With hybrid DFT (HSE06), we obtain for the (100) SrScAs surface in P4/nmm (film thickness 19.1 Å) an electron work function of 3.1 eV.

Calculations on Zr6AlGaP in P-6 with DFT (r2SCAN) yield a density of states within about 0.4 eV of the Fermi energy of 0.870 states/eV per atom, a VRH shear modulus G of 68.29 GPa, a polycrystalline Young's modulus (Hill) of 172.6 GPa, an E_mix (ref. Zr6Al2P and Zr6Ga2P, both P-62m) of 0.226 meV/atom, a polycrystalline Poisson's ratio ν (Hill average) of 0.264 and a polycrystalline longitudinal sound velocity of 5.881 km/s.